Calculated properties

orthorhombic Pd2Bi (Cmc21) by optB88-vdW => calculated Eg 0.00 eV; vs measured: Pd2Bi (B8_1, P63/mmc): band gap 0 eV (a metal, no gap)
Fe2S3N (Pm) by r2SCAN+rVV10 => calculated Eg 0.00 eV
tetragonal MnFe3Co3Pt (P4mm), (001)-plane biaxial strain: -2% by HSE06 (remark: not the ground state) => calculated Eg 0.00 eV
orthorhombic GeBrF3 (Cmc21), under an applied pressure of 3 GPa by HSE06+D3 => calculated Eg 5.17 eV
tetragonal LiLa2AuO2Te2 (P-4m2), in the unit cell of LiLa2AuO2Se2 by PBEsol => calculated Eg 1.20 eV
orthorhombic InGa3PSb3 (Amm2), (100)-plane biaxial strain: -1.5% by vdW-DF-cx => calculated Eg 0.00 eV
tetragonal AgAlSiS4 (I-4) by DD-RSH-CAM => calculated Eg 4.65 eV
Sn2CdHgSe4 (P2/m) by PBEsol => calculated Eg 0.00 eV
monoclinic Ti4CoNi3Si4 (Pm), -4.5% [010] uniaxial strain by LDA => calculated Eg 0.00 eV
orthorhombic NiPdSi2 (Pmc21) by LDA => calculated Eg 0.00 eV
C5H5FBrN (P21/m), at 1.5 GPa by HSE06+D3 => calculated Eg 3.56 eV
monoclinic Sc2AlNbO7 (Cm) by HSE06 => calculated Eg 5.74 eV
tetragonal ScNi2Si3 (I4/mmm) by HSE06 => calculated Eg 0.00 eV
SbCl5 (P63/mmc) by HSE06+D3 => calculated Eg 3.18 eV
rhombohedral Ga2S3 (R-3c) by HSE06 => calculated Eg 1.55 eV; vs measured: Ga2S3 (α): optical gap 3.42 eV (77 K)
cubic TaRh3B (Pm-3m), in the unit cell of HfRh3B by vdW-DF2 => calculated Eg 0.00 eV
monoclinic SrCaP4 (C2) by HISS+SOC => calculated Eg 0.00 eV
trigonal Pt2PdMn3 (P3m1), treated as non-magnetic by HSE06 => calculated Eg 0.00 eV
monoclinic MgBeZn4S6 (Cm), +1% [100] uniaxial strain by PBEsol => calculated Eg 2.61 eV
rhombohedral InBiSe2 (R3m), R3m site ordering, fraction of unlike pairs = 40% by optB88-vdW => calculated Eg 0.72 eV
tetragonal Sr2B2SiO7 (P-421m) by DD-r2SCANH => calculated Eg 8.62 eV
triclinic C14H16Ag2N6O8 (P-1), under an applied pressure of 4 GPa by r2SCAN+D3(BJ) => calculated Eg 2.63 eV
simple cubic BaBiO3, under an applied pressure of 16 GPa by r2SCAN => calculated Eg 0.00 eV
tetragonal Cs2FeBrF6 (I4/mmm), treated as non-magnetic by mTASK => calculated Eg 0.00 eV